{"formula": "gas-phase reaction GeH3Cl → GeH2 + HCl", "xc": "transition-state theory on r²SCAN-D4//PBE0-D3(BJ)", "remark": "not checked against measurements; the saddle lies below the separated products", "log10 of the high-pressure-limit rate constant in s⁻¹ at 200 °C": -9.1, "log10 of the high-pressure-limit rate constant in s⁻¹ at 300 °C": -5.0, "log10 of the high-pressure-limit rate constant in s⁻¹ at 400 °C": -2.1}
{"formula": "O transfer from adsorbed cyclo[CH(O)CH2CH2CHCHCH2CH2CH] to the Ir(111) surface to form adsorbed cod", "case": "cod: 1,5-cyclooctadiene", "xc": "rev-vdW-DF2", "remark": "not checked against measurements", "reaction energy for separately adsorbed reactants and products [eV]": -0.23}